Calculated properties

## Ga2S3 in Imm2
r²SCAN results
magnetization M: 0.00 μB per atom

## Nb2SiTe4 in P21/c
r²SCAN+rVV10 results
magnetization M: 0.00 μB per atom